PbSi2C3 (space group P63mc), +1.5% biaxial strain in the (11-20) plane; DFT-PBEsol; E_strained − E_unstrained: 6.852 meV per atom; average in-plane stress (tensile positive): 5.771 GPa
monoclinic Pt3S2Se6Ta (space group Pm, No. 6), -2% (010) biaxial strain; PBE+D3(BJ); E_strained − E_unstrained: 5.895 meV per atom; average in-plane stress (tensile positive): -2.398 GPa
monoclinic AlInN4Sc2 (space group C2/m, No. 12), uniaxial [100] strain of +2.4%; DFT-PBEsol; E_strained − E_unstrained: 6.792 meV per atom; uniaxial tensile stress (negative in compression): 8.243 GPa
KNbO3 (space group Amm2), -2.25% biaxial strain in the (100) plane; DFT-r2SCAN (remark: doubtful: it includes the strain energy of another functional's geometry); E_strained − E_unstrained: 18.95 meV per atom
orthorhombic Sn2TiZr (space group Pmn21, No. 31), -2.25% biaxial strain parallel to (010), zero out-of-plane strain; DFT-r2SCAN; E_strained − E_unstrained: 16.72 meV per atom; average in-plane stress (tensile positive): -5.834 GPa
tetragonal AlBi2Ga (space group P-4m2, No. 115), uniaxial [001] strain of +2%; DFT (LDA); E_strained − E_unstrained: 1.813 meV per atom; uniaxial tensile stress (negative in compression): 0.986 GPa
NbW2S5Se, sheet, +1.5% uniaxial strain along a shortest lattice vector; PET-OMat-S (machine-learned potential); E_strained − E_unstrained: 2.129 meV per atom; uniaxial stress as force per unit width (positive for tension): 1.494 N/m
cubic tungstic oxide (space group Pm-3m, No. 221), +1% biaxial strain parallel to (001), zero out-of-plane strain; DFT-PBE; E_strained − E_unstrained: 5.516 meV per atom; average in-plane stress (tensile positive): 6.232 GPa
barium monoferrite (BaFe2S4) (space group I4/m, No. 87), uniaxial [100] strain of -1%; CHGNet 0.3.0 (machine-learned potential); E_strained − E_unstrained: 0.035 meV per atom; uniaxial tensile stress (negative in compression): -0.056 GPa
famatinite Cu3S4Sb (space group I-42m, No. 121), +0.75% (001) biaxial strain; DFT (LDA); E_strained − E_unstrained: 0.608 meV per atom; average in-plane stress (tensile positive): 0.648 GPa
zinc-blende AlP (space group F-43m), +0.8% biaxial strain in the (001) plane; GFN1-xTB (tight binding); E_strained − E_unstrained: 0.862 meV per atom; average in-plane stress (tensile positive): 0.764 GPa
platinum(IV) selenide, freestanding sheet, +4.8% equibiaxial in-plane strain; DFT-PBEsol; E_strained − E_unstrained: 50.59 meV per atom; mean normal membrane stress (tension positive): 3.992 N/m
orthorhombic AlAsInP (space group Pmm2, No. 25), uniaxial [100] strain of -2%; PET-OMAD-S (machine-learned potential); E_strained − E_unstrained: 2.777 meV per atom; uniaxial tensile stress (negative in compression): -1.847 GPa
27R-carborundum (space group R3m, No. 160), +1% biaxial strain parallel to (0001), zero out-of-plane strain; Vashishta (force field); E_strained − E_unstrained: 3.428 meV per atom; average in-plane stress (tensile positive): 5.109 GPa
β-iron monoboride, +2.4% biaxial strain parallel to (100), zero out-of-plane strain; MACE-MPA-0 (machine-learned potential); E_strained − E_unstrained: 16.94 meV per atom; average in-plane stress (tensile positive): 13.52 GPa
clinoenstatite (magnesium metasilicate), -1.6% (010) biaxial strain; SevenNet-l3i5 (machine-learned potential); E_strained − E_unstrained: 3.860 meV per atom; average in-plane stress (tensile positive): -3.647 GPa
orthorhombic HgSeTeZn (space group Pmm2, No. 25), +1% biaxial strain parallel to (100), zero out-of-plane strain; SevenNet-0 (machine-learned potential); E_strained − E_unstrained: 1.840 meV per atom; average in-plane stress (tensile positive): 0.960 GPa
chalcopyrite zinc germanium diarsenide, uniaxial [001] strain of +0.5%; PBE+D3(BJ); E_strained − E_unstrained: 0.104 meV per atom; uniaxial tensile stress (negative in compression): 0.349 GPa
triclinic K2Li8NbO10Ta (space group P1, No. 1), -0.8% (010) biaxial strain; SevenNet-0 (machine-learned potential); E_strained − E_unstrained: 0.725 meV per atom; average in-plane stress (tensile positive): -1.286 GPa
monoclinic Al4Ga4N5P3 (space group Pm, No. 6), -2.25% [001] uniaxial strain, lateral dimensions fixed; DFT-PBE; E_strained − E_unstrained: 6.324 meV per atom; uniaxial tensile stress (negative in compression): -6.288 GPa
hexagonal N2NbZr (space group P-6m2, No. 187), +3.6% [11-20] uniaxial strain, lateral dimensions fixed; PET-OMat-S (machine-learned potential); E_strained − E_unstrained: 20.98 meV per atom; uniaxial tensile stress (negative in compression): 15.67 GPa
tetragonal AsIn2P (space group P-4m2, No. 115), uniaxial [001] strain of +1.5%; GFN1-xTB (tight binding); E_strained − E_unstrained: 0.753 meV per atom; uniaxial tensile stress (negative in compression): 0.572 GPa
tetragonal CoFeGa2 (space group P4/mmm, No. 123), uniaxial [110] strain of -1.2%; MACE-MPA-0 (machine-learned potential); E_strained − E_unstrained: 0.876 meV per atom; uniaxial tensile stress (negative in compression): -1.871 GPa
tetragonal strontium tin oxide (space group P4/mbm, No. 127), -2.25% biaxial strain parallel to (001), zero out-of-plane strain; MACE-MPA-0+D3(BJ) (machine-learned potential); E_strained − E_unstrained: 15.21 meV per atom; average in-plane stress (tensile positive): -8.603 GPa